DFT results

- polar Pca2₁ phase of HfO2 with 18.8 cat.% Ce, zero pressure, single Hf26Ce6O64 SQS realization, uniform (no nucleation or domain walls) switching via Pbcm with through-plane O displacement past the cations: LDA (remark: the same calculation in r2SCAN+rVV10 missed its lab check; real films switch at far lower fields) forward-switching intrinsic Ec, from the steepest gradient of the energy–polarization path 16.3 MV/cm, intrinsic switching field from the maximum slope of the energy path, backward 15.4 MV/cm
- Hf0.5Zr0.5O2:Yb (Pca2₁, 12.5% cation-site substitution, 3.12% of O sites vacant for charge balance), zero pressure, single Hf14Zr14Yb4O62 SQS realization, uniform (no nucleation or domain walls) switching via Pbcm with through-plane O displacement past the cations: r2SCAN+rVV10 (remark: this method missed its lab check; real films switch at far lower fields) forward-switching intrinsic Ec, from the steepest gradient of the energy–polarization path 22.9 MV/cm, intrinsic switching field from the maximum slope of the energy path, backward 31.3 MV/cm